Simulation summary

LaY4N5 (R-3m), +2% biaxial strain in the (0001) plane | PET-MAD-S 1.6 (machine-learned potential) (remark: without LO-TO splitting) | top optical phonon: 532 cm⁻¹
matlockite-type BaFI, +1.6% [100] uniaxial strain | PBEsol | mean electron mass: 0.46 electron masses
ordered SnS0.2Se0.2Te0.6 (I4mm), fixed Pb5SSeTe3 cell | HSE06 | calculated band gap: 0.49 eV
Pd3AuBiSn (P3m1) | MACE-MPA-0 (machine-learned potential) | energy of formation: -0.30 eV per atom
SnAsBr (P3m1) | r²SCAN+D3(BJ) | volume: 28.5 Å³ per atom
MnFeCoNi5 (P4/mmm), fixed MnFePtNi5 cell | LDA (remark: doubtful) | net moment: 1.26 μB per atom
Ba2CeWS6 (P4/mmm) | PET-OMat-S (machine-learned potential) | bulk modulus: 61 GPa
TiMo2S6, sheet | RPBE | work function: 5.66 eV
tetragonal Nb4N3 | PW91 | density of states within about 0.2 eV of the Fermi level: 0.411 states/eV per atom
Ga3SbS4 (I4/mmm), under biaxial strain of -3% in the (001) plane | r2SCAN (remark: doubtful) | density of states within about 0.2 eV of the Fermi level: 0.396 states/eV per atom
CaLaCo2O6 (Fm-3m) | PBEsol | lattice constant a: 7.485 Å | density: 6.223 g/cm³ | mean distance to the nearest neighbour: 2.026 Å
Ca2P (R-3m) | PBE+D3(BJ) | density of states within about 0.2 eV of the Fermi level: 0.682 states/eV per atom | mean Fermi velocity: 2.769 10⁵ m/s | Drude plasma energy (mean over directions): 2.221 eV | Drude plasma energy (in the basal plane): 2.384 eV | Drude plasma energy (along c): 1.854 eV | resistivity times mean free path, ρλ (mean over directions): 31.69 10⁻¹⁶ Ω m²